Computed values

MgZrNi4 in F-43m | EAM (force field) | VRH shear modulus G: 57.67 GPa | Young's modulus E in the Hill approximation: 152.6 GPa | elastic stiffness c11: 201.8 GPa | elastic stiffness c12: 115.2 GPa | elastic stiffness c44: 69.82 GPa | max. Γ phonon freq. (computed cell): 351.9 cm^-1
Ca2Pt2Cd in Immm | r²SCAN | mean atomic volume: 22.4 Å3/atom
tetragonal BaTiO3 | LDA | electron effective mass: 0.57 m₀; vs measured: electron mass 6.5 m_e (n-type)
KFeO3 (potassium iron oxide) in Pm-3m, no. 221 | LAK | electronic DOS in a window of about ±0.4 eV centered on the Fermi energy: 0.381 states/eV per atom | spin polarization near EF: -56.04 % | maximum atom-resolved spin moment: 3.190 μ_B
Cd2Ti4SiC in P2/m, 1 + 1 superlattice | TASK | electronic DOS in a window of about ±0.4 eV centered on the Fermi energy: 0.515 states/eV per atom
Cr-Rh compound Cr2Rh in Fd-3m, no. 227 | AM05 | electronic DOS in a window of about ±0.4 eV centered on the Fermi energy: 0.913 states/eV per atom
AgGa3AsPSe2 in Pm, no. 6, m/n superlattice, m = 2, n = 2 | PBEsol | computed band gap Eg: 0.19 eV
Ba2CuO3 (barium copper oxide) in Immm, no. 71 | r²SCAN+rVV10 (remark: doubtful: it includes the strain energy of another functional's geometry) | enthalpy of formation: -2.24 eV atom⁻¹
TiSeHBr in R3m, no. 160 | PET-OMAD-S+D3(BJ) (machine-learned potential) | enthalpy of formation: -1.06 eV atom⁻¹
ZrTiPt2Si4 (zirconium titanium platinum silicide) in C2/m, no. 12, m/n superlattice, m = 2, n = 2 | LDA | electronic DOS in a window of about ±0.4 eV centered on the Fermi energy: 0.320 states/eV per atom
Hf-Cu-Pd compound Hf2CuPd in P2_1/m, no. 11, m/n superlattice, m = 2, n = 2 | HSE06 | electronic DOS in a window of about ±0.4 eV centered on the Fermi energy: 0.410 states/eV per atom
NbCoNi4 in F-43m | PBEsol+DMFT | computed band gap Eg: 0.00 eV